Calculated properties

Formula; Space group; System; Theory; Remark; Result
(100)-oriented NaMg2AlSe4 surface; I-42m, no. 121; 15.7 Å film; r2SCAN+rVV10; -; IP 5.86 eV
NiO; R-3m, no. 166; Ca_Ni, 1 in 14; DFT (PBEsol); -; substitution energy -4.62 eV
(110)-oriented LiNi2Si surface; Fm-3m, no. 225; 9.7 Å film; mBEEF; -; vacuum work function 4.13 eV
AgCuCdGeSe4; I-4; Tl substituting for Cd, 1 in 4; hybrid DFT (HSE06); doubtful: it includes the strain energy of another functional's geometry; substitution energy 1.29 eV
La2NiCuO6; R-3; -; PBEsol+DMFT; -; "largest persistent d-electron local moment in the paramagnet 0.469 Bohr magnetons; highest instantaneous on-site magnetic moment of the d electrons 1.217 Bohr magnetons; quasiparticle mass enhancement 2.437"
Hf2ZnN; -; (11-20)-oriented film, about 10 Å thick (on the ordered crystal's own axes), with Cd for the outermost Zn; DFT (r2SCAN); -; mean density of states in a window of roughly ±0.2 eV centred on E_F 0.423 states/eV per atom
Nb5Te; Cmmm, no. 65; -; DFT (r2SCAN); -; average volume per atom 18.5 Å³/atom
Zr3InN2; P63/mmc; neutral N vacancy, 36-atom cell; DFT (r2SCAN); -; "avg. 1NN radial relaxation around the defect (+ outward, − inward) 0.066 Å; largest displacement of a host atom 0.080 Å"